Simulation summary

Compound & System & Functional & Remark & Equilibrium defect charge state across the full band gap of Si₀.₇₅Ge₀.₂₅ [e] \\
\hline
Si dangling bond (backed by two Si and one O) with added F near the interface of SiO2 on Si0.75Ge0.25(001) strained to Si & within Si₀.₇₅Ge₀.₂₅, 0.8 Å from interface no. 2 & HISS & one site in one model; shallow levels aren't counted; a lower structure may be missing & 0.00 \\